formula & symmetry & case & theory & remark & result & measured \\
\hline
lead bromide & P-3m1, trigonal & - & rev-vdW-DF2 & - & cell parameter a 4.417 Å; c 6.306 Å; density ρ 5.721 g/cc; average nearest-neighbor distance 3.058 Å; mean interlayer d-spacing 6.306 Å & PbBr2 (Pnma): density 6.67 g/cm³ (given as specific gravity) \\
ordered Sn$_{0.5}$Si$_{0.5}$O$_{2}$ & P2$_{1}$, monoclinic & - & HSE06 & - & calculated largest energy gap near the Fermi level 4.205 eV; calculated energy separation between the highest filled and lowest empty states 4.205 eV & - \\
CaF2-type cobalt disilicide (111) surface & - & t$_{film}$ = 18.4 Å & PBEsol & - & D(E) averaged from about 0.2 eV below to about 0.2 eV above E$_{F}$ 0.487 states/eV per atom & - \\
CGe$_{2}$Pb$_{2}$Sn (100) surface & I-4m2, tetragonal & t$_{film}$ = 8.3 Å & PBEsol & - & calculated E$_{gap}$ 0.00 eV & - \\
C$_{2}$HfTa & R-3m, rhombohedral & neutral H interstitial defect, periodic cell with 28 atoms & PBE & - & D(E) averaged from about 0.4 eV below to about 0.4 eV above E$_{F}$ 0.255 states/eV per atom & - \\
Al8Te2Se3S3 & P3m1 & - & PBE+D3(BJ) & - & atomic volume 24.7 Å³/atom & - \\
W3MoGeSi7 & Pmm2 & neutral Ge-on-Si antisite (site 1 of 5), 24-atom cell & r2SCAN & - & D(E) averaged from about 0.4 eV below to about 0.4 eV above E$_{F}$ 0.115 states/eV per atom & - \\
Cu2InGaS4 & I-4 & neutral In-on-Cu antisite (site 1 of 2), 32-atom cell, from the pure elements & PBEsol & doubtful: it includes the strain energy of another functional's geometry & E$_{f}$ 1.81 eV & - \\